Simulation summary

| formula | symmetry | case | theory | mean outward shift of the defect site's first shell of neighbours [Å] | largest shift of a host atom [Å] |
|---|---|---|---|---|---|
| FeCoPt2 | I4/mmm | neutral Co-on-Fe antisite defect (Co_Fe), 32-atom cell | r²SCAN | -0.009 | 0.018 |
| Zr2TiNi4Sb4 | I-42m | neutral Ti-on-Ni antisite defect (Ti_Ni), 33-atom cell | r²SCAN | -0.061 | 0.191 |